At the DFT (PBE) level, a sheet of ordered Hf₀.₇₅Zr₀.₂₅Se₂ (remark: doubtful) shows an electron effective mass of 0.35 m_0.
According to r2SCAN meta-GGA, a sheet of 3R-MoS2 (R3m) (4 layers) (remark: doubtful) has an electron affinity of 4.27 eV. Experiment gives MoS2 (P63/mmc) an electron affinity of 4 eV.
At the DFT (PBEsol) level, the TiRh (11-20) surface (P-6m2) (7.1 Å slab) shows a mean NN distance of 2.579 Å, a slab thickness d between the centres of the outermost atoms of 5.626 Å and a shortest interatomic distance of 2.543 Å.
According to rev-vdW-DF2, a sheet of 1T-vanadium ditelluride (number of layers: 2) has an electronic DOS in a window of about ±0.2 eV centered on the Fermi energy of 0.685 states/eV per atom, a spin polarization P close to the Fermi level of -8.52 % and a max. atomic spin moment ms of 0.707 μB.
At the r2SCAN meta-GGA level, the scandium oxide (0001) surface (R-3c) (4.8 Å slab) shows an electron affinity of 1.11 eV.
According to PET-MAD-S 1.6 (machine-learned potential), zirconium at the niobium position (site 2 of 2) in NbMoN₂ (P3m1) (on 1 of 8 sublattice sites) has a ΔE_sub of -0.98 eV.
At the DFT (PBE) level, fluorine at the oxygen position (next to 1 Ge and 2 Ti) in HfTi₂GeO₈ (P2/m) (on 1 of 16 sublattice sites) shows a lattice parameter a of 4.692 Å, a lattice parameter b of 3.039 Å, a c-axis lattice parameter of 9.388 Å, a mean dopant–neighbour distance over the 3 closest atoms of 2.138 Å and a ΔV/V (per-atom volumes) of 1.664 %.
According to DFT-LDA, a neutral zinc-site vacancy (site 1 of 4) in CdZn₄S₄Se (Cm) (30-site supercell, all Δμ = 0 relative to the elemental phases) (remark: doubtful: it includes the strain energy of another functional's geometry) has a defect formation enthalpy ΔHf of 3.50 eV.